Computed values

Compound & Space group & Case & Functional & Remark & Result \\
\hline
Ba2SrCaSeS3 & Pm, #6 & - & PET-MAD-S 1.6 (machine-learned potential) & - & formation energy per atom -2.4 eV/atom \\
TiSTe & R-3m, #166 & sheet, thickness 1 layer & optB88-vdW & doubtful & E_vac − E_F 4.8 eV \\
RuCu3Al6 & P3m1 & Fe substituting for Al (site 3 of 6), 1 in 24 & hybrid DFT (HSE06) & doubtful: it includes the strain energy of another functional's geometry & energy of substitution 1.4 eV \\
ε-indium monoselenide & P-6m2, #187 & Sn replacing Se (Sn_Se) (site 1 of 2), 1/16 substitution & PBEsol+SOC & doubtful: the moment doesn't fit the electron count, so bands are partly filled on this k-mesh & net magnetic moment of the simulation cell (spin only) 1.653 μ_B; max. atomic spin moment m_s 0.316 μ_B; largest magnitude of the atomic orbital moment μ_L 0.007 μ_B \\